DFT results

r2SCAN+rVV10 run on Ag2TeS3 in Cc finished: frequency of the softest of the zone-centre optic and cell-doubling modes from r2SCAN with van der Waals interactions = 25 cm^-1
PBEsol run on Ca2InN in Cmcm finished: room-temperature resistivity = 84 μΩ-cm
HSE06 run on In2MoO6 in P42/mnm finished: magnetization M = 0.0 Bohr magnetons per atom
r²SCAN run on V4GaC3 in P63/mmc finished: magnetization M = 0.0 Bohr magnetons per atom
r²SCAN run on PdAl4Si in R-3m finished: magnetization M = 0.0 Bohr magnetons per atom
r2SCAN+U run on spinel CoCr2O4 in Fd-3m (remark: without scattering by spins) finished: a-axis lattice thermal conductivity κ_lat at 300 K (r2SCAN+U, phonon BTE) = 54.14 W/m-K, r2SCAN+U phonon thermal conductivity in the b direction at 300 K from the Boltzmann transport equation = 54.14 W/m-K, c-axis lattice thermal conductivity at 300 K from the Boltzmann transport equation with r2SCAN+U = 54.14 W/m-K, largest eigenvalue of κ_lat (r2SCAN+U, phonon BTE, T = 300 K) = 54.14 W/m-K, orientation-averaged κph at 300 K with all elements monoisotopic (Boltzmann transport, r2SCAN with a Hubbard U correction) = 54.58 W/m-K
r²SCAN run on Mn5PdS8 in F-43m finished: atomic volume = 18 Å³/atom
r²SCAN run on Ca6TiO8 in Fm-3m, (111) slab finished: surface energy γ = 1.6 J/m^2